Mg3Hf3NiPd5 (Cmm2) (at 16 GPa) was studied in PBEsol, where its lowest optical phonon at the zone centre (negative if imaginary) equals 87.82 cm⁻¹.

Within PBEsol, Ga6PAs5 (P-4m2) is found to have a lowest optical phonon at the zone centre (negative if imaginary) of 53.93 cm⁻¹, a mean lattice thermal conductivity at 300 K of 27.82 W/(m K), a lattice thermal conductivity across the c axis at 300 K of 30.87 W/(m K) and a mean lattice thermal conductivity at 300 K with a single isotope of each element of 28.29 W/(m K).